MACE-MPA-0 (machine-learned potential) predicts that K₃TaNb₂O₉ in P4mm (+1% strain applied along the [110] axis) has a strain energy Es of 0.934 meV per atom and a σ_uniaxial (tensile > 0) of 2.217 GPa.

rigid-ion Morse (force field) gives ScAlO₃ in R32 (ε_biax = +0.75% in the (11-20) plane) a strain energy Es of 1.348 meV per atom and an average in-plane stress (σxx + σyy)/2 (tensile > 0) of 2.839 GPa.

PET-MAD-S 1.6 (machine-learned potential) gives Ti₂VTa₂C₅ in R-3m (ε_biax = -0.75% in the (0001) plane) a strain energy Es of 1.566 meV per atom and an average in-plane stress (σxx + σyy)/2 (tensile > 0) of -3.277 GPa.

MACE-MPA-0 (machine-learned potential) predicts that HfNb₂TiO₈ in Cmm2 (-1.5% strain applied along the [001] axis) has a strain energy Es of 1.748 meV per atom and a σ_uniaxial (tensile > 0) of -3.064 GPa.

PET-OMat-S (machine-learned potential) predicts that LaSi₂NbO₈ in I-4m2 (ε_biax = +1.5% in the (001) plane) has a strain energy Es of 4.508 meV per atom and an average in-plane stress (σxx + σyy)/2 (tensile > 0) of 3.813 GPa.

DFT (PBE) gives pre-perovskite PbTiO₃ (ε_biax = +1.5% in the (001) plane) a strain energy Es of 1.173 meV per atom and an average in-plane stress (σxx + σyy)/2 (tensile > 0) of 1.057 GPa.

Stillinger-Weber (force field) gives hexagonal ZnSe (ε_biax = +1.5% in the (0001) plane) a strain energy Es of 3.535 meV per atom and an average in-plane stress (σxx + σyy)/2 (tensile > 0) of 1.722 GPa.

EAM (force field) predicts that PtAu in P-6m2 (+0.5% strain applied along the [0001] axis) has a strain energy Es of 0.213 meV per atom and a σ_uniaxial (tensile > 0) of 0.846 GPa.

SevenNet-0 (machine-learned potential) predicts that Nb₂CN in Imm2 (ε_biax = +1% in the (001) plane) has a strain energy Es of 4.121 meV per atom and an average in-plane stress (σxx + σyy)/2 (tensile > 0) of 5.662 GPa.

DFT (PBEsol) predicts that Mg3Pb5S7Se in R3m (+0.8% biaxial strain in the (0001) plane) has a strain energy Es of 0.826 meV per atom and an average in-plane stress (σxx + σyy)/2 (tensile > 0) of 0.746 GPa.

PET-OMAD-S (machine-learned potential) predicts that fcc Al (-1% strain applied along the [111] axis) has a strain energy Es of 0.542 meV per atom and a σ_uniaxial (tensile > 0) of -1.078 GPa.

PW91 predicts that BaSb₂O₆ in P-31m (ε_biax = +2.4% in the (0001) plane) has a strain energy Es of 13.28 meV per atom and an average in-plane stress (σxx + σyy)/2 (tensile > 0) of 5.170 GPa.

r2SCAN meta-GGA predicts that HfWC₂ in R-3m (ε_biax = +2.4% in the (11-20) plane) (remark: doubtful) has a strain energy Es of 25.71 meV per atom.

MACE-MPA-0 (machine-learned potential) predicts that MgCd3Te4 in P3m1 (+1% uniaxial strain along [11-20]) has a strain energy Es of 0.358 meV per atom and a σ_uniaxial (tensile > 0) of 0.315 GPa.

PET-OMAD-S (machine-learned potential) predicts that Cs₂ClBr in P4/mmm (ε_biax = +2.4% in the (001) plane) has a strain energy Es of 4.573 meV per atom and an average in-plane stress (σxx + σyy)/2 (tensile > 0) of 0.828 GPa.

PET-OMAD-S+D3(BJ) (machine-learned potential) gives WMo3S8 in Pmm2 (+2% biaxial strain in the (010) plane) a strain energy Es of 11.98 meV per atom and an average in-plane stress (σxx + σyy)/2 (tensile > 0) of 5.677 GPa.

PET-MAD-S 1.6 (machine-learned potential) predicts that Na2In2GeS6 in Cc (+0.8% uniaxial strain along [001]) has a strain energy Es of 0.191 meV per atom and a σ_uniaxial (tensile > 0) of 0.310 GPa.

LAK predicts that MgGeN2 in R3m (+2% biaxial strain in the (0001) plane, other dimensions held) has a strain energy Es of 10.66 meV per atom and an average in-plane stress (σxx + σyy)/2 (tensile > 0) of 6.771 GPa.

DFT (PBEsol) gives a 2D sheet of Sb₂SeTe₂ (uniaxial strain εxx = +0.5%, x ∥ shortest lattice vector) a strain energy Es of 0.138 meV per atom and a uniaxial stress (tension positive) of 0.307 N/m.

PET-OMat-S (machine-learned potential) predicts that W₂Mo in Fmmm (+3% strain applied along the [100] axis) has a strain energy Es of 16.13 meV per atom and a σ_uniaxial (tensile > 0) of 10.54 GPa.

rev-vdW-DF2 gives SnSb₂S₂Te₂ in R3m (ε_biax = +2.4% in the (0001) plane) a strain energy Es of 7.284 meV per atom and an average in-plane stress (σxx + σyy)/2 (tensile > 0) of 1.708 GPa.

DFT (PBE) predicts that Ag₂Cd in Immm ((001) biaxial strain, ε∥ = +2.4%, ε⊥ = 0) (remark: doubtful) has a strain energy Es of 10.10 meV per atom.

PET-OMat-S (machine-learned potential) predicts that CdZnSSe in P3m1 ((0001) biaxial strain, ε∥ = -2.25%, ε⊥ = 0) has a strain energy Es of 9.402 meV per atom and an average in-plane stress (σxx + σyy)/2 (tensile > 0) of -2.829 GPa.

Tersoff (force field) gives SiGe₇ in Amm2 (under uniaxial strain of +2% in the [010] direction, other dimensions fixed) a strain energy Es of 4.408 meV per atom and a σ_uniaxial (tensile > 0) of 3.122 GPa.

EAM (force field) gives FeCu₃ in P4/mmm ((001) biaxial strain, ε∥ = +2.4%, ε⊥ = 0) (remark: doubtful) a strain energy Es of 10.49 meV per atom and an average in-plane stress (σxx + σyy)/2 (tensile > 0) of 5.448 GPa.

r2SCAN meta-GGA gives tetragonal BaNi2As2 in I4/mmm (+2% uniaxial strain along [001]) (remark: doubtful: it includes the strain energy of another functional's geometry) a strain energy Es of -0.155 meV per atom.

PET-OMat-S (machine-learned potential) gives Ru3IrCo3 in P3m1 (-2% uniaxial strain along [0001]) a strain energy Es of 6.273 meV per atom and a σ_uniaxial (tensile > 0) of -8.017 GPa.

MACE-MPA-0 (machine-learned potential) gives NiAgAl2 in R3m (+3% biaxial strain in the (0001) plane, other dimensions held) a strain energy Es of 16.37 meV per atom and an average in-plane stress (σxx + σyy)/2 (tensile > 0) of 5.289 GPa.

r2SCAN+rVV10 gives PtNiSi₂ in Pmc2₁ (under uniaxial strain of +2% in the [010] direction, other dimensions fixed) (remark: doubtful: it includes the strain energy of another functional's geometry) a strain energy Es of 12.51 meV per atom.

PET-OMat-S (machine-learned potential) gives LaScFe₄ in F-43m (+3% strain applied along the [001] axis) a strain energy Es of 3.829 meV per atom and a σ_uniaxial (tensile > 0) of 2.613 GPa.

PET-OMat-S (machine-learned potential) gives In₂PAs in P-4m2 (ε_biax = +0.75% in the (001) plane) a strain energy Es of 0.738 meV per atom and an average in-plane stress (σxx + σyy)/2 (tensile > 0) of 0.557 GPa.

r2SCAN meta-GGA gives Ti2CGe MAX phase in P63/mmc (+1% uniaxial strain along [0001]) a strain energy Es of 1.046 meV per atom and a σ_uniaxial (tensile > 0) of 2.639 GPa.